added hydrogen atom in amorphous Ta50C25N25, model-averaged, top saddle of the lowest-energy percolating diffusion path by r2SCAN meta-GGA (remark: a learned potential made the glass) → distance from H to the nearest host atom 1.77 Å, coordination number of H 4.3